{"compound": "AlMe2Cl adsorbed on α-quartz SiO2(0001) with 9.7 F per nm²", "system": "coverage 0.70 per nm², intact", "method": "CCSD(T)-corrected RPA+rSE//r2SCAN+rVV10", "remark": "not checked against measurements; counts from the monomer, though the vapour can be largely dimers; at best metastable, as a reacted form is lower in r2SCAN+rVV10", "adsorption energy E_ads (negative = exothermic) [eV]": -0.47}